DFT results

crystal	system	method	remark	quadrupole coupling C_Q of ¹¹⁵In [MHz]	field-gradient asymmetry η
amorphous InGaZnO4	In atom (bonded to 6 O at 2.03 to 2.26 Å), pristine structure from quench run 5	DFT (r2SCAN)	such values missed their lab check, which had only other elements; a learned potential made the glass	-206	0.56